At the DD-PBE0 level, F on O's site in amorphous Ga-Zn oxide (Ga:Zn = 5:1) (at an O site originally bonded to Ga at 1.87 Å, Ga at 1.93 Å, Ga at 1.95 Å, Fermi level at the conduction band minimum, against ½F2 and ½O2) (remark: a learned potential made the glass; not checked against measurements; one site in one model; includes a lasting rearrangement of the glass) shows a formation energy (charge +1) of 0.51 eV. At the DD-PBE0 level, N occupying the oxygen site in a-Ga₂O₃ (O site originally coordinated by three Ga at 1.83, 1.91 and 1.92 Å, Fermi level at the CBM, relative to ½N₂ and ½O₂) (remark: a learned potential made the glass; not checked against measurements, and a related check on crystals missed; one site in one model) shows a formation energy (charge +1) of 7.17 eV and a formation energy (charge -1) of 2.50 eV. According to r2SCAN+rVV10//rev-vdW-DF2, CH3C(CH3)NC adsorbed on Ni/Si-terminated NiSi(111) precovered with 13.0 Si per nm² (1.16 nm² cell) (remark: the same calculation in rev-vdW-DF2 missed its lab check on clean surfaces) has a formation energy (against CH4(g), NH3(g) and H2(g)) of 4.92 eV and a change in adsorption energy from the clean surface (positive if weaker) of 0.92 eV. According to rev-vdW-DF2, SiHF adsorbed on Si/Ti-terminated Ti5Si3(0001) (remark: this method missed its lab check; the program warned about an electronic state) has a formation energy (against HF(g), SiH4(g) and H2(g)) of -2.57 eV. At the RPBE//rev-vdW-DF2 level, CHCCCHCHC on O-precovered Ir(211) (5.5 O/nm²) (slab cell with a surface area of 1.09 nm²) (remark: the same calculation in rev-vdW-DF2 missed its lab check on clean surfaces) shows a formation energy (against CH4(g) and H2(g)) of 9.03 eV and a change in adsorption energy from the clean surface (positive if weaker) of 1.32 eV. At the r²SCAN level, interstitial oxygen in low-density amorphous InGaZnO₄ (5.24 g/cm³) (ε_F at the CBM, chemical potential from ½O₂, site with a peroxo group for q = 0, binding Ga (1.89 Å) and Zn (2.11 Å) through one O, Ga (1.93 Å) and Zn (2.18 Å) through the other) (remark: a learned potential made the glass; not checked against measurements, and a related check on crystals missed; a single hole may be bound too weakly; one site in one model; a lower form of another sort isn't counted; the holes would rather be in the valence band) shows a formation energy (charge -1) of 0.20 eV. According to RPBE//rev-vdW-DF2, adsorbed CHNH on Al/Ni-terminated NiAl(110) (remark: the same calculation in rev-vdW-DF2 missed its lab check) has a formation energy (against CH4(g), NH3(g) and H2(g)) of 2.31 eV. At the rev-vdW-DF2 level, NH₂NH on Mo(321) (remark: this method missed its lab check) shows a formation energy (against NH3(g) and H2(g)) of -0.35 eV.